Computed values

Q: What does r2SCAN-D4//ωB97X-D3(BJ) give for the gas-phase dissociation MoCp2(OH)2 → MoCp(OH)2 + Cp (remark: not checked against measurements; a ground state's spin is unsure)?
A: The bond cleavage energy at 0 K is 2.41 eV.

Task: estimate the HSE06-D3(BJ)//r2SCAN+rVV10 result for the etch step (*N)2(*NH)SiF + H2O(g) → (*N)2SiF(OH)···*NH2 (H2O adding across the Si-N back bond (to *NH); biaxially strained by -4%) on β-Si3N4(0001) with 6.0 NH2 and 6.0 NH per nm² (1.38 nm² cell).
Answer: computed energy gap Eg of the thin slab with its surface states prior to the reaction 4.19 eV, pre-reaction highest occupied energy level of the slab with respect to vacuum -4.89 eV, vacuum-referenced lowest unoccupied eigenvalue of the slab prior to the step -0.70 eV, computed gap between the highest occupied and lowest unoccupied levels of the thin slab at the TS, including surface states 4.19 eV and computed band gap of the thin slab with adsorbed products, including surface states 4.13 eV

Q: What does spin-polarized r2SCAN+rVV10 on geometries relaxed without spin give for a (001)-oriented SrRuO3/P4mm-PbTiO3/SrRuO3 heterostructure with RuO2-terminated electrodes under short-circuit boundary conditions (17 cation planes thick, ending in PbO, at -1% biaxial strain, cubic perovskite SrRuO3 strained to fit the film, abrupt single-domain model) (remark: the same calculation in HSE06 missed its lab check; sensitive to spin; carriers spilled into the film in r2SCAN+rVV10, so barriers and fields reflect a pinned band edge, not the interface)?
A: The electron Schottky barrier height with polarization pointing away from the interface is 1.32 eV, the electron Schottky barrier height with polarization pointing toward the interface is -0.09 eV, the depth of the valence-band maximum below the electrode Fermi level (P away from the interface) is 0.68 eV and the hole SBH at the interface on the head side of the polarization vector is 2.09 eV.

Q: What does r2SCAN meta-GGA give for P-doped Si3Ge (P-4m2) with 4.17% of the Si sites substituted (1.5×10²¹ cm⁻³) (ordered alloy, periodic array of neutral dopants, site beside 4 Si, at the undoped r2SCAN lattice, site symmetry -42m, no spin-orbit coupling) (remark: not checked against measurements; another form is close in energy, and other methods may prefer it)?
A: The energy of the conduction valley at 0.33 of the way from Γ to Z relative to the band edge (undoped host) is 0.189 eV and the change on doping in the energy of the conduction valley at 0.33 of the way from Γ to Z relative to the band edge is -0.056 eV.

Task: estimate the ωB97M(2)//PBE0-D3(BJ) result for the gas-phase reaction Mg(acac)2(AsH3) → Mg(acac)2 + AsH3 (acac: acetylacetonato) (remark: not checked against measurements; a ligand is only loosely held).
Answer: bond dissociation enthalpy at 298 K 10.8 kJ/mol

Q: What does HSE06 on r2SCAN geometries give for an O atom (neighbours Zn at 1.96 Å (which has 4 O), In at 2.08 Å (5 O), In at 2.11 Å (5 O); 2.92 Å from the defect) at an O vacancy (charge +1; the missing O was bonded to 3 In; nearest metals In at 1.5 Å, In at 1.9 Å, In at 3.4 Å, Zn at 3.5 Å and In at 3.5 Å) in In-Zn-O in the amorphous phase (In:Zn at. ratio 2:1) (remark: a learned potential made the glass; it may ionize in a larger cell; this form is never the stable one in HSE06)?
A: The Ns↑ − Ns↓ in the atom's PAW sphere is 0.003 electrons and the p-orbital spin population in the atom's PAW sphere is 0.032 electrons.

Task: estimate the GGA-PBEsol result for layered hexagonal AlN doped with 2.08 cat% B, held flat (stress-free, one quasi-random Al47BN48 cell) (remark: not checked against measurements).
Answer: a lattice parameter 3.281 Å and c lattice parameter 4.168 Å

Task: estimate the r2SCAN meta-GGA result for a Si dangling bond with three Si back-bonds near the SiO2/Si0.75Ge0.25(001) interface, the Si0.75Ge0.25 strained to Si (0.8 Å into the Si0.75Ge0.25 from interface 2, total charge 0, reaction: Si• + H2 → Si-H + H) (remark: one path at one site in one model; the released atom ends up bonded, not free; an end point may not be fully relaxed; the same calculation in HSE06 missed its lab check).
Answer: IS energy referenced to the separated reactants, neutral dangling bond and gas-phase H2 0.25 eV, energy at the top of the minimum-energy path relative to the unreacted neutral dangling bond and isolated H2 1.33 eV and reaction energy at infinite separation of reactants and products 1.29 eV